[r2SCAN+rVV10] t-Hf₀.₅Zr₀.₅O₂ (112) slab in vacuum (P42/nmc, 8 cation layers), Miller indices referred to a 3.6 × 3.6 × 5.2 Å cell, alternating Hf and Zr planes, 3 O adsorbed as peroxide per 37 Å² cell on each surface (remark: not checked against measurements; it may have no barrier to the lower form; only metastable): mean bond length of peroxide O bound to 3 cations (at the face with the higher vacuum level) = 2.18 Å, mean Bader charge of peroxide O bound to 3 cations (at the face with the higher vacuum level) = -0.78 e